LDA predicts that zinc-blende SiGe [F-43m] (remark: doubtful: it includes the strain energy of another functional's geometry) has an E − E(Pmna) of 1.970 meV per atom.